Simulation summary

HfZrTi2Si4 (Pmmm, #47) (at 12 GPa) was studied in DFT-LDA, where its density of states within about 0.2 eV of the Fermi energy equals 0.491 states/eV per atom. ordered Ta0.5Nb0.5Co3 (P-6m2, #187) (uniaxially strained by -1.2% along [0001]) was studied in PW91, where its density of states within about 0.2 eV of the Fermi energy equals 0.913 states/eV per atom.